| Crystal | Symmetry | Case | Functional | Remark | Basal-plane diffusion activation energy Q, E_f + E_m, stoichiometric composition at 300 °C [eV] | Q∥c (formation plus migration), stoichiometric crystal at 300 °C [eV] |
|---|---|---|---|---|---|---|
| WSi2 | I4/mmm | V_W–V_Si complex | r²SCAN | this method missed its lab check on diffusion in compounds; a lower path may exist; uses lower magnetic states in which it wasn't relaxed; may not be converged with the cell's size | 7.89 | 9.27 |